Relaxed structures from a DFT study of the reaction O-SiH2(NEt2)* + H2 → O-SiH3* + HNEt2 (co-reactant's ligand exchange; following O-H* + SiH2(NEt2)2 → O-SiH2(NEt2)* + HNEt2; the grafted Si is bonded to one O of the surface) on α-cristobalite SiO2(101) with 4.9 single silanols per nm²

They can include metastable forms, forms that only their symmetry keeps from distorting, and reference structures, such as a clean host or a free molecule. Many lattices were held, and may come from another functional. Learned potentials proposed many of the starting structures, and made any amorphous part.

A slab (4 C, 29 H, 1 N, 64 O and 33 Si atoms), relaxed in r2SCAN+rVV10 with the first 40 atoms held:
131
Lattice="12.8567 0 0 -2.0524 12.6918 0 0 0 27.5" pbc="T T F"
H 7.08 2.814 6
H 3.353 5.987 6
H -0.375 9.16 6
H 8.755 12.333 6
H 1.73 0.184 6.474
H 10.859 3.357 6.474
H 7.132 6.53 6.474
H 3.405 9.703 6.474
O 5.86 1.102 7.332
O 2.133 4.275 7.332
O 11.262 7.448 7.332
O 7.535 10.621 7.332
Si 6.589 2.542 7.355
Si 2.862 5.715 7.355
Si -0.866 8.888 7.355
Si 8.264 12.061 7.355
Si 2.254 0.294 7.843
O 9.266 0.518 7.774
Si 11.383 3.467 7.843
O 5.539 3.691 7.774
Si 7.656 6.64 7.843
O 1.812 6.864 7.774
Si 3.929 9.813 7.843
O 10.942 10.037 7.774
O 0 2.816 7.898
O 9.129 5.989 7.898
O 5.402 9.162 7.898
O 1.675 12.335 7.898
Si 5.232 0.017 8.345
O 2.383 1.84 8.29
Si 1.505 3.19 8.345
O 11.512 5.013 8.29
Si 10.634 6.363 8.345
O 7.785 8.186 8.29
Si 6.907 9.536 8.345
O 4.058 11.358 8.29
O 7.806 2.577 8.414
O 4.078 5.75 8.414
O 0.351 8.923 8.414
O 9.48 12.096 8.414
Si 9.108 1.723 8.848
O 10.41 2.677 8.865
Si 5.377 4.891 8.855
O 6.68 5.848 8.866
Si 1.647 8.064 8.853
O 2.954 9.016 8.868
Si 10.78 11.238 8.853
O -0.773 12.193 8.867
O 5.263 0.639 9.834
O 1.537 3.839 9.819
O 10.669 7.011 9.819
O 6.902 10.152 9.842
O 8.932 1.153 10.347
O 5.188 4.305 10.35
O 1.414 7.489 10.344
O 10.576 10.671 10.352
O 0.111 2.14 11.218
O 9.181 5.351 11.203
O 1.769 11.645 11.246
Si 4.6 0.376 11.278
Si 0.873 3.572 11.258
Si 9.986 6.757 11.252
O 5.473 8.511 11.322
Si 6.263 9.924 11.307
O 3.569 1.577 11.607
O -0.168 4.757 11.599
O 8.976 7.968 11.586
O 5.269 11.145 11.669
Si 9.418 1.391 11.872
Si 5.663 4.508 11.887
Si 1.915 7.658 11.876
Si 11.069 10.861 11.883
O 3.382 7.015 12.043
O 10.884 0.767 12.13
O 7.143 3.904 12.125
O -0.317 10.238 12.093
O 9.547 2.958 12.243
O 5.77 6.071 12.27
O 2.051 9.217 12.285
O -1.662 12.423 12.283
O 5.745 0.395 12.42
Si 12.435 1.122 12.367
O 2.034 3.593 12.383
Si 8.682 4.317 12.354
O 11.138 6.75 12.387
Si 4.901 7.43 12.396
O 7.445 9.938 12.416
Si 1.227 10.602 12.369
Si 3.345 2.714 12.743
Si -0.403 5.88 12.745
O 8.356 0.635 12.82
O 4.626 3.697 12.832
O 0.871 6.873 12.834
Si 8.766 9.065 12.761
O 10.027 10.078 12.84
Si 5.058 12.297 12.793
O -0.194 1.828 13.824
O 8.901 5.025 13.809
O 1.413 11.29 13.839
O 4.939 8.031 13.896
H 0.717 1.795 14.157
O 2.972 1.999 14.161
H 9.803 4.975 14.159
O -0.761 5.15 14.158
H 8.682 7.387 14.241
O 8.495 8.333 14.182
H 3.354 1.13 14.329
H -0.409 4.261 14.293
H 5.779 8.315 14.274
H 2.256 11.122 14.276
O 4.86 11.661 14.259
H 8.183 11.451 14.383
H 10.866 0.278 14.957
H 8.147 2.166 15.224
H 9.915 2.198 15.196
C 8.36 12.031 15.295
H 6.225 9.948 15.485
Si 5.731 11.335 15.636
H 10.278 11.119 15.696
C 9.042 2.137 15.853
N 7.07 12.326 15.93
C 9.322 11.282 16.205
H 9.042 3.026 16.49
H 8.913 10.306 16.475
C 9.074 0.871 16.704
H 4.76 11.488 16.739
H 9.518 11.842 17.124
H 8.187 0.839 17.347
H 9.939 0.902 17.38
H 7.167 11.015 18.456
H 7.028 10.759 19.142

A slab (4 C, 29 H, 1 N, 64 O and 33 Si atoms), relaxed in r2SCAN+rVV10 with the first 40 atoms held:
131
Lattice="12.8567 0 0 -2.0524 12.6918 0 0 0 27.5" pbc="T T F"
H 7.08 2.814 6
H 3.353 5.987 6
H -0.375 9.16 6
H 8.755 12.333 6
H 1.73 0.184 6.474
H 10.859 3.357 6.474
H 7.132 6.53 6.474
H 3.405 9.703 6.474
O 5.86 1.102 7.332
O 2.133 4.275 7.332
O 11.262 7.448 7.332
O 7.535 10.621 7.332
Si 6.589 2.542 7.355
Si 2.862 5.715 7.355
Si -0.866 8.888 7.355
Si 8.264 12.061 7.355
Si 2.254 0.294 7.843
O 9.266 0.518 7.774
Si 11.383 3.467 7.843
O 5.539 3.691 7.774
Si 7.656 6.64 7.843
O 1.812 6.864 7.774
Si 3.929 9.813 7.843
O 10.942 10.037 7.774
O 0 2.816 7.898
O 9.129 5.989 7.898
O 5.402 9.162 7.898
O 1.675 12.335 7.898
Si 5.232 0.017 8.345
O 2.383 1.84 8.29
Si 1.505 3.19 8.345
O 11.512 5.013 8.29
Si 10.634 6.363 8.345
O 7.785 8.186 8.29
Si 6.907 9.536 8.345
O 4.058 11.358 8.29
O 7.806 2.577 8.414
O 4.078 5.75 8.414
O 0.351 8.923 8.414
O 9.48 12.096 8.414
Si 9.11 1.724 8.843
O 10.409 2.681 8.865
Si 5.378 4.891 8.856
O 6.68 5.847 8.866
Si 1.649 8.066 8.858
O 2.955 9.018 8.867
Si 10.777 11.238 8.851
O -0.774 12.191 8.868
O 5.27 0.634 9.835
O 1.53 3.825 9.827
O 10.666 7.008 9.821
O 6.898 10.162 9.836
O 8.95 1.144 10.338
O 5.189 4.3 10.349
O 10.543 10.671 10.345
O 1.438 7.514 10.363
O 0.086 2.146 11.246
O 9.167 5.359 11.211
O 1.748 11.651 11.234
Si 4.593 0.373 11.273
Si 0.866 3.568 11.269
Si 9.979 6.76 11.252
O 5.471 8.513 11.304
Si 6.251 9.933 11.298
O 3.566 1.584 11.582
O -0.162 4.767 11.605
O 8.971 7.974 11.584
O 5.252 11.148 11.659
Si 9.414 1.39 11.865
Si 5.655 4.505 11.89
Si 1.914 7.694 11.904
Si 11.054 10.856 11.87
O -0.335 10.219 12.039
O 7.135 3.908 12.144
O 3.382 7.065 12.108
O 10.869 0.76 12.173
O 9.545 2.959 12.227
O 5.758 6.07 12.261
O 2.027 9.249 12.336
O -1.67 12.416 12.275
O 5.728 0.393 12.426
Si 12.426 1.113 12.391
O 2.027 3.58 12.396
Si 8.678 4.315 12.357
O 11.129 6.753 12.39
Si 4.92 7.446 12.403
O 7.437 9.954 12.402
Si 1.19 10.63 12.373
Si 3.343 2.697 12.739
Si -0.404 5.893 12.746
Si 8.749 9.079 12.747
O 8.329 0.652 12.792
O 4.614 3.696 12.833
O 0.863 6.89 12.842
O 10.019 10.079 12.845
Si 5.045 12.294 12.79
O 8.918 5.004 13.82
O 1.311 11.383 13.808
O -0.19 1.792 13.857
O 5.061 8.057 13.896
O 2.997 1.943 14.143
H 9.836 4.98 14.133
H 3.288 1.023 14.22
H 0.729 1.77 14.168
O -0.77 5.166 14.161
H 8.708 7.417 14.25
H 5.951 8.204 14.237
O 8.441 8.341 14.167
O 4.957 11.669 14.249
H -0.39 4.293 14.317
H 1.989 11.056 14.439
H 7.527 12.116 14.587
H 9.513 1.614 15.197
H 7.456 10.488 15.234
H 7.747 1.564 15.251
H 9.773 11.26 15.334
H 3.118 10.636 15.397
C 7.648 11.532 15.5
Si 4.504 11.184 15.751
C 8.647 1.665 15.861
C 9.058 11.678 16.048
H 11.381 0.033 16.209
H 8.637 2.658 16.316
H 5.095 9.923 16.262
N 6.567 11.92 16.432
H 4.086 12.214 16.735
C 8.702 0.612 16.95
H 9.178 11.139 16.993
H 6.641 11.305 17.241
H 9.613 0.74 17.548
H 7.852 0.736 17.628

A slab (4 C, 29 H, 1 N, 64 O and 33 Si atoms), relaxed in r2SCAN+rVV10 with the first 40 atoms held:
131
Lattice="12.8567 0 0 -2.0524 12.6918 0 0 0 27.5" pbc="T T F"
H 7.08 2.814 6
H 3.353 5.987 6
H -0.375 9.16 6
H 8.755 12.333 6
H 1.73 0.184 6.474
H 10.859 3.357 6.474
H 7.132 6.53 6.474
H 3.405 9.703 6.474
O 5.86 1.102 7.332
O 2.133 4.275 7.332
O 11.262 7.448 7.332
O 7.535 10.621 7.332
Si 6.589 2.542 7.355
Si 2.862 5.715 7.355
Si -0.866 8.888 7.355
Si 8.264 12.061 7.355
Si 2.254 0.294 7.843
O 9.266 0.518 7.774
Si 11.383 3.467 7.843
O 5.539 3.691 7.774
Si 7.656 6.64 7.843
O 1.812 6.864 7.774
Si 3.929 9.813 7.843
O 10.942 10.037 7.774
O 0 2.816 7.898
O 9.129 5.989 7.898
O 5.402 9.162 7.898
O 1.675 12.335 7.898
Si 5.232 0.017 8.345
O 2.383 1.84 8.29
Si 1.505 3.19 8.345
O 11.512 5.013 8.29
Si 10.634 6.363 8.345
O 7.785 8.186 8.29
Si 6.907 9.536 8.345
O 4.058 11.358 8.29
O 7.806 2.577 8.414
O 4.078 5.75 8.414
O 0.351 8.923 8.414
O 9.48 12.096 8.414
Si 9.106 1.72 8.853
O 10.409 2.675 8.865
Si 5.377 4.889 8.854
O 6.679 5.846 8.867
Si 1.652 8.069 8.858
O 2.958 9.018 8.866
Si 10.777 11.238 8.852
O -0.774 12.19 8.867
O 5.279 0.656 9.821
O 1.534 3.827 9.827
O 10.663 7.002 9.825
O 6.91 10.165 9.832
O 5.174 4.294 10.343
O 10.541 10.669 10.345
O 8.922 1.153 10.354
O 1.458 7.536 10.374
Si 4.59 0.383 11.248
O 0.077 2.149 11.229
O 9.179 5.342 11.219
O 1.755 11.657 11.187
Si 0.866 3.565 11.267
Si 9.979 6.751 11.259
O 5.476 8.517 11.295
Si 6.258 9.937 11.288
O 3.556 1.588 11.553
O -0.149 4.775 11.606
O 8.967 7.962 11.595
O 5.25 11.153 11.623
Si 9.392 1.374 11.889
Si 5.641 4.498 11.881
Si 1.915 7.732 11.919
Si 11.05 10.858 11.871
O -0.332 10.237 12.035
O 10.86 0.757 12.147
O 7.122 3.908 12.126
O 5.74 6.065 12.248
O 3.383 7.113 12.163
O 9.515 2.941 12.267
O -1.682 12.421 12.27
O 5.733 0.41 12.393
Si 12.412 1.118 12.374
O 2.021 3.564 12.403
Si 8.663 4.308 12.364
O 11.132 6.748 12.395
Si 4.938 7.457 12.405
O 2.019 9.286 12.364
O 7.438 9.962 12.395
Si 1.189 10.68 12.36
Si 3.34 2.679 12.731
Si -0.393 5.899 12.749
O 8.332 0.606 12.835
O 4.604 3.689 12.83
O 0.86 6.916 12.842
Si 8.744 9.078 12.75
O 10.025 10.065 12.844
Si 5.024 12.28 12.765
O -0.205 1.815 13.833
O 8.877 5.016 13.822
O 1.324 11.498 13.751
O 5.145 8.065 13.896
H 3.233 0.937 14.11
O 3.034 1.888 14.124
H 0.706 1.773 14.159
H 9.78 4.972 14.169
O -0.719 5.171 14.172
H 6.054 8.223 14.187
O 8.403 8.342 14.163
O 4.826 11.559 14.183
H -0.404 4.265 14.279
H 8.683 7.423 14.258
H 1.927 11.158 14.496
H 6.217 2.383 14.718
H 0.613 9.211 14.926
H 6.842 2.108 15.02
H 3.145 8.824 14.997
H 1.106 7.673 15.631
Si 4.424 11.221 15.718
C 1.136 8.756 15.77
C 2.585 9.205 15.856
N 2.764 10.684 15.864
H 5.335 10.154 16.184
H 4.548 12.45 16.532
H 0.887 11.242 16.621
H 3.051 8.759 16.746
H 0.576 8.988 16.679
H 2.132 12.469 16.742
C 1.943 11.398 16.868
C 2.211 10.992 18.309
H 1.989 9.935 18.479
H 3.258 11.165 18.579
H 1.587 11.576 18.989

A slab (4 C, 29 H, 1 N, 64 O and 33 Si atoms), relaxed in r2SCAN+rVV10 with the first 40 atoms held:
131
Lattice="12.8567 0 0 -2.0524 12.6918 0 0 0 27.5" pbc="T T F"
H 7.08 2.814 6
H 3.353 5.987 6
H -0.375 9.16 6
H 8.755 12.333 6
H 1.73 0.184 6.474
H 10.859 3.357 6.474
H 7.132 6.53 6.474
H 3.405 9.703 6.474
O 5.86 1.102 7.332
O 2.133 4.275 7.332
O 11.262 7.448 7.332
O 7.535 10.621 7.332
Si 6.589 2.542 7.355
Si 2.862 5.715 7.355
Si -0.866 8.888 7.355
Si 8.264 12.061 7.355
Si 2.254 0.294 7.843
O 9.266 0.518 7.774
Si 11.383 3.467 7.843
O 5.539 3.691 7.774
Si 7.656 6.64 7.843
O 1.812 6.864 7.774
Si 3.929 9.813 7.843
O 10.942 10.037 7.774
O 0 2.816 7.898
O 9.129 5.989 7.898
O 5.402 9.162 7.898
O 1.675 12.335 7.898
Si 5.232 0.017 8.345
O 2.383 1.84 8.29
Si 1.505 3.19 8.345
O 11.512 5.013 8.29
Si 10.634 6.363 8.345
O 7.785 8.186 8.29
Si 6.907 9.536 8.345
O 4.058 11.358 8.29
O 7.806 2.577 8.414
O 4.078 5.75 8.414
O 0.351 8.923 8.414
O 9.48 12.096 8.414
Si 5.371 4.889 8.848
Si 9.105 1.721 8.853
O 10.409 2.676 8.867
O 6.681 5.839 8.87
Si 1.654 8.07 8.857
O 2.958 9.021 8.864
Si 10.777 11.238 8.852
O -0.773 12.19 8.867
O 5.298 0.656 9.821
O 1.534 3.827 9.828
O 10.674 6.971 9.84
O 6.922 10.162 9.833
O 5.112 4.287 10.325
O 10.544 10.67 10.346
O 8.914 1.164 10.358
O 1.479 7.538 10.374
Si 4.618 0.361 11.247
O 0.102 2.14 11.235
O 1.789 11.635 11.168
Si 0.889 3.558 11.278
O 9.212 5.324 11.279
Si 10.034 6.723 11.297
O 5.556 8.457 11.29
Si 6.296 9.898 11.294
O 3.576 1.553 11.565
O -0.123 4.76 11.642
O 9.026 7.94 11.628
O 5.259 11.085 11.648
Si 5.635 4.446 11.844
Si 9.397 1.35 11.892
Si 1.96 7.735 11.911
Si 11.076 10.854 11.865
O 7.114 3.807 11.968
O -0.305 10.227 12.003
O 10.873 0.742 12.112
O 3.43 7.109 12.141
O 5.771 6 12.25
O 9.492 2.906 12.333
Si 8.616 4.265 12.342
Si 1.213 10.668 12.344
O -1.659 12.415 12.272
O 5.761 0.374 12.393
Si 12.421 1.106 12.368
O 2.059 3.541 12.397
O 11.185 6.707 12.431
Si 4.991 7.409 12.398
O 2.063 9.288 12.361
O 7.482 9.942 12.394
Si 3.36 2.644 12.741
O 8.358 0.549 12.835
O 4.639 3.639 12.838
Si -0.317 5.889 12.796
O 0.91 6.938 12.841
Si 8.791 9.07 12.765
Si 5.044 12.232 12.769
O 10.066 10.063 12.853
O 1.316 11.499 13.73
O -0.251 1.797 13.835
O 8.705 5.022 13.788
O 5.209 8.009 13.891
H 3.201 0.893 14.093
O 3.058 1.855 14.134
H 0.657 1.83 14.17
H 6.122 8.177 14.167
O 8.446 8.351 14.186
O 4.848 11.529 14.201
H -0.643 4.265 14.285
O -0.427 5.204 14.258
H 8.808 7.465 14.313
H 1.915 11.188 14.492
H 6.601 2.764 14.643
H 8.409 4.525 14.555
H 0.744 9.133 14.939
H 7.156 2.432 15.016
H 3.302 8.97 14.993
H 1.378 7.633 15.613
Si 4.359 11.451 15.747
C 1.312 8.712 15.773
C 2.713 9.293 15.857
N 2.75 10.781 15.873
H 6.346 0.118 16.332
H 5.332 10.593 16.459
H 0.833 11.142 16.644
H 0.741 8.876 16.69
H 3.223 8.889 16.744
H 1.94 12.496 16.738
C 1.868 11.412 16.878
C 2.195 11.055 18.32
H 2.094 9.982 18.503
H 3.218 11.346 18.578
H 1.517 11.573 19.002

A slab (4 C, 29 H, 1 N, 64 O and 33 Si atoms), relaxed in r2SCAN+rVV10 with the first 40 atoms held:
131
Lattice="12.8567 0 0 -2.0524 12.6918 0 0 0 27.5" pbc="T T F"
H 7.08 2.814 6
H 3.353 5.987 6
H -0.375 9.16 6
H 8.755 12.333 6
H 1.73 0.184 6.474
H 10.859 3.357 6.474
H 7.132 6.53 6.474
H 3.405 9.703 6.474
O 5.86 1.102 7.332
O 2.133 4.275 7.332
O 11.262 7.448 7.332
O 7.535 10.621 7.332
Si 6.589 2.542 7.355
Si 2.862 5.715 7.355
Si -0.866 8.888 7.355
Si 8.264 12.061 7.355
Si 2.254 0.294 7.843
O 9.266 0.518 7.774
Si 11.383 3.467 7.843
O 5.539 3.691 7.774
Si 7.656 6.64 7.843
O 1.812 6.864 7.774
Si 3.929 9.813 7.843
O 10.942 10.037 7.774
O 0 2.816 7.898
O 9.129 5.989 7.898
O 5.402 9.162 7.898
O 1.675 12.335 7.898
Si 5.232 0.017 8.345
O 2.383 1.84 8.29
Si 1.505 3.19 8.345
O 11.512 5.013 8.29
Si 10.634 6.363 8.345
O 7.785 8.186 8.29
Si 6.907 9.536 8.345
O 4.058 11.358 8.29
O 7.806 2.577 8.414
O 4.078 5.75 8.414
O 0.351 8.923 8.414
O 9.48 12.096 8.414
Si 9.106 1.72 8.853
O 10.409 2.676 8.866
Si 5.377 4.89 8.854
O 6.679 5.847 8.867
Si 1.652 8.069 8.858
O 2.958 9.018 8.866
Si 10.776 11.238 8.851
O -0.774 12.19 8.868
O 5.282 0.654 9.822
O 1.533 3.824 9.829
O 10.664 7.003 9.824
O 6.909 10.164 9.832
O 5.175 4.296 10.344
O 10.536 10.669 10.344
O 8.92 1.154 10.355
O 1.457 7.535 10.374
Si 4.592 0.377 11.248
O 0.075 2.144 11.231
O 9.187 5.333 11.214
O 1.759 11.65 11.182
Si 0.866 3.559 11.269
Si 9.981 6.746 11.257
O 5.48 8.511 11.295
Si 6.26 9.932 11.289
O 3.557 1.581 11.554
O -0.148 4.769 11.61
O 8.963 7.952 11.595
O 5.25 11.145 11.628
Si 9.391 1.369 11.89
Si 5.641 4.496 11.883
Si 1.914 7.729 11.918
Si 11.047 10.854 11.869
O -0.333 10.232 12.024
O 10.859 0.751 12.148
O 7.125 3.908 12.124
O 3.383 7.112 12.163
O 9.514 2.935 12.273
O 5.739 6.061 12.256
O -1.685 12.415 12.275
O 5.732 0.403 12.395
Si 12.41 1.113 12.377
O 2.021 3.555 12.405
Si 8.666 4.305 12.362
O 11.133 6.746 12.394
Si 4.938 7.454 12.407
O 2.016 9.283 12.366
O 7.44 9.956 12.395
Si 1.186 10.676 12.355
Si 3.342 2.672 12.732
Si -0.393 5.896 12.749
Si 8.745 9.07 12.75
O 8.331 0.6 12.836
O 4.605 3.683 12.829
O 0.861 6.912 12.843
O 10.027 10.054 12.842
Si 5.023 12.274 12.768
O 1.312 11.496 13.745
O -0.207 1.813 13.834
O 8.881 5.019 13.817
O 5.143 8.066 13.897
H 3.226 0.926 14.103
O 3.042 1.881 14.125
H 0.703 1.772 14.163
H 9.787 4.984 14.157
O -0.724 5.172 14.174
H 6.053 8.223 14.187
O 8.405 8.335 14.164
O 4.824 11.554 14.188
H -0.407 4.267 14.285
H 8.677 7.413 14.253
H 1.914 11.155 14.49
H 6.223 2.391 14.74
H 0.606 9.188 14.923
H 6.9 2.19 14.979
H 3.143 8.827 14.991
H 1.118 7.656 15.629
Si 4.401 11.239 15.722
C 1.136 8.739 15.767
C 2.581 9.203 15.85
N 2.745 10.684 15.857
H 5.318 10.191 16.219
H 4.496 12.482 16.518
H 0.856 11.218 16.599
H 3.053 8.764 16.74
H 0.575 8.965 16.678
H 2.083 12.464 16.721
C 1.908 11.391 16.852
C 2.172 10.995 18.296
H 1.968 9.936 18.47
H 3.213 11.189 18.573
H 1.532 11.571 18.969

A slab (4 C, 29 H, 1 N, 64 O and 33 Si atoms), relaxed in r2SCAN+rVV10 with the first 40 atoms held:
131
Lattice="12.8567 0 0 -2.0524 12.6918 0 0 0 27.5" pbc="T T F"
H 7.08 2.814 6
H 3.353 5.987 6
H -0.375 9.16 6
H 8.755 12.333 6
H 1.73 0.184 6.474
H 10.859 3.357 6.474
H 7.132 6.53 6.474
H 3.405 9.703 6.474
O 5.86 1.102 7.332
O 2.133 4.275 7.332
O 11.262 7.448 7.332
O 7.535 10.621 7.332
Si 6.589 2.542 7.355
Si 2.862 5.715 7.355
Si -0.866 8.888 7.355
Si 8.264 12.061 7.355
Si 2.254 0.294 7.843
O 9.266 0.518 7.774
Si 11.383 3.467 7.843
O 5.539 3.691 7.774
Si 7.656 6.64 7.843
O 1.812 6.864 7.774
Si 3.929 9.813 7.843
O 10.942 10.037 7.774
O 0 2.816 7.898
O 9.129 5.989 7.898
O 5.402 9.162 7.898
O 1.675 12.335 7.898
Si 5.232 0.017 8.345
O 2.383 1.84 8.29
Si 1.505 3.19 8.345
O 11.512 5.013 8.29
Si 10.634 6.363 8.345
O 7.785 8.186 8.29
Si 6.907 9.536 8.345
O 4.058 11.358 8.29
O 7.806 2.577 8.414
O 4.078 5.75 8.414
O 0.351 8.923 8.414
O 9.48 12.096 8.414
Si 9.107 1.72 8.852
O 10.409 2.676 8.865
Si 5.377 4.89 8.854
O 6.679 5.847 8.867
Si 1.651 8.069 8.859
O 2.958 9.018 8.866
Si 10.777 11.238 8.852
O -0.774 12.19 8.868
O 5.283 0.656 9.821
O 1.533 3.826 9.828
O 10.663 7.003 9.825
O 6.911 10.162 9.833
O 5.175 4.296 10.345
O 10.539 10.668 10.344
O 8.924 1.152 10.353
O 1.454 7.538 10.375
Si 4.591 0.38 11.247
O 0.074 2.152 11.232
O 9.177 5.344 11.218
O 1.758 11.653 11.18
Si 0.867 3.566 11.269
Si 9.978 6.752 11.258
O 5.478 8.515 11.301
Si 6.259 9.936 11.29
O 3.556 1.584 11.552
O -0.145 4.778 11.611
O 8.967 7.964 11.594
O 5.251 11.153 11.621
Si 9.394 1.375 11.888
Si 5.64 4.498 11.884
Si 1.913 7.733 11.919
Si 11.049 10.858 11.869
O -0.332 10.235 12.03
O 7.123 3.909 12.128
O 10.86 0.757 12.151
O 3.38 7.11 12.16
O 9.516 2.942 12.263
O 5.737 6.063 12.256
O -1.68 12.42 12.267
O 5.73 0.406 12.395
Si 12.412 1.117 12.376
O 2.022 3.56 12.404
Si 8.664 4.309 12.363
O 11.131 6.748 12.396
Si 4.934 7.456 12.409
O 2.02 9.286 12.367
O 7.439 9.963 12.397
Si 1.189 10.679 12.355
Si 3.341 2.675 12.731
O 8.331 0.61 12.832
O 4.605 3.683 12.831
Si -0.394 5.902 12.751
O 0.859 6.921 12.847
Si 8.745 9.08 12.751
O 10.026 10.066 12.844
Si 5.027 12.281 12.763
O 1.319 11.503 13.742
O -0.202 1.808 13.837
O 8.881 5.016 13.821
O 5.13 8.064 13.901
H 3.226 0.926 14.101
O 3.035 1.88 14.122
H 0.71 1.766 14.16
H 9.785 4.974 14.165
O -0.723 5.177 14.175
H 6.037 8.228 14.196
O 8.408 8.344 14.165
O 4.838 11.558 14.182
H -0.394 4.277 14.292
H 8.684 7.423 14.257
H 1.929 11.171 14.485
H 6.234 2.407 14.685
H 0.613 9.231 14.945
H 6.806 2.15 15.089
H 3.139 8.839 15.066
H 1.087 7.721 15.72
Si 4.422 11.254 15.72
C 1.121 8.808 15.815
C 2.571 9.254 15.904
N 2.758 10.73 15.861
H 5.32 10.187 16.213
H 4.55 12.495 16.513
H 0.874 11.32 16.576
H 0.549 9.08 16.706
H 2.119 12.55 16.656
H 3.024 8.838 16.815
C 1.928 11.485 16.826
C 2.184 11.14 18.285
H 1.965 10.091 18.496
H 3.227 11.33 18.557
H 1.551 11.749 18.934

A slab (4 C, 27 H, 1 N, 64 O and 33 Si atoms), relaxed in r2SCAN+rVV10 with the first 40 atoms held:
129
Lattice="12.8567 0 0 -2.0524 12.6918 0 0 0 27.5" pbc="T T F"
H 7.08 2.814 6
H 3.353 5.987 6
H -0.375 9.16 6
H 8.755 12.333 6
H 1.73 0.184 6.474
H 10.859 3.357 6.474
H 7.132 6.53 6.474
H 3.405 9.703 6.474
O 5.86 1.102 7.332
O 2.133 4.275 7.332
O 11.262 7.448 7.332
O 7.535 10.621 7.332
Si 6.589 2.542 7.355
Si 2.862 5.715 7.355
Si -0.866 8.888 7.355
Si 8.264 12.061 7.355
Si 2.254 0.294 7.843
O 9.266 0.518 7.774
Si 11.383 3.467 7.843
O 5.539 3.691 7.774
Si 7.656 6.64 7.843
O 1.812 6.864 7.774
Si 3.929 9.813 7.843
O 10.942 10.037 7.774
O 0 2.816 7.898
O 9.129 5.989 7.898
O 5.402 9.162 7.898
O 1.675 12.335 7.898
Si 5.232 0.017 8.345
O 2.383 1.84 8.29
Si 1.505 3.19 8.345
O 11.512 5.013 8.29
Si 10.634 6.363 8.345
O 7.785 8.186 8.29
Si 6.907 9.536 8.345
O 4.058 11.358 8.29
O 7.806 2.577 8.414
O 4.078 5.75 8.414
O 0.351 8.923 8.414
O 9.48 12.096 8.414
Si 9.108 1.722 8.848
O 10.41 2.677 8.865
Si 5.378 4.891 8.855
O 6.68 5.849 8.866
Si 1.648 8.065 8.852
O 2.955 9.018 8.868
Si 10.78 11.238 8.852
O -0.773 12.193 8.867
O 5.262 0.642 9.832
O 1.534 3.837 9.822
O 10.666 7.011 9.82
O 6.904 10.158 9.839
O 8.933 1.15 10.347
O 5.191 4.303 10.349
O 1.422 7.488 10.343
O 10.576 10.662 10.348
O 0.111 2.149 11.234
O 9.189 5.352 11.214
Si 4.602 0.386 11.279
Si 0.874 3.578 11.265
Si 9.987 6.761 11.256
O 5.48 8.516 11.32
Si 6.265 9.931 11.304
O 1.765 11.66 11.253
O 3.576 1.591 11.61
O -0.159 4.769 11.611
O 8.976 7.971 11.593
O 5.265 11.149 11.66
Si 9.424 1.383 11.871
Si 5.672 4.511 11.884
Si 1.928 7.666 11.871
Si 11.075 10.856 11.876
O 3.392 7.02 12.044
O 10.889 0.758 12.125
O 7.149 3.904 12.124
O -0.311 10.229 12.083
O 9.552 2.95 12.242
O 5.783 6.075 12.259
O 2.066 9.227 12.271
O -1.65 12.419 12.264
O 5.753 0.408 12.415
Si 12.44 1.114 12.37
O 2.039 3.602 12.389
Si 8.69 4.311 12.359
O 11.144 6.763 12.387
Si 4.913 7.432 12.393
O 7.449 9.953 12.411
Si 1.23 10.604 12.366
Si 3.353 2.726 12.746
Si -0.395 5.901 12.749
O 8.364 0.626 12.821
O 4.632 3.71 12.834
O 0.882 6.89 12.834
Si 8.765 9.077 12.761
O 10.034 10.082 12.84
Si 5.058 12.297 12.789
O -0.189 1.791 13.838
O 8.908 5.008 13.819
O 1.41 11.278 13.842
O 4.961 8.026 13.896
H 0.723 1.762 14.166
O 2.987 2.016 14.169
H 9.809 4.953 14.171
O -0.759 5.193 14.172
O 8.475 8.356 14.185
O 4.848 11.653 14.249
H 8.725 7.428 14.277
H 5.809 8.296 14.268
H 2.238 11.079 14.293
H 3.395 1.162 14.35
H -0.329 4.356 14.376
H 8.163 11.477 14.461
H 10.723 0.388 14.919
H 7.927 2.116 15.224
H 9.686 2.272 15.21
C 8.302 12.133 15.328
H 6.241 9.955 15.468
Si 5.703 11.323 15.633
H 10.296 11.412 15.743
C 8.815 2.155 15.861
N 7.002 12.353 15.967
C 9.34 11.529 16.262
H 8.747 3.049 16.488
H 9.017 10.544 16.608
C 8.929 0.903 16.725
H 4.708 11.426 16.722
H 9.506 12.163 17.137
H 8.045 0.821 17.367
H 9.789 0.998 17.4
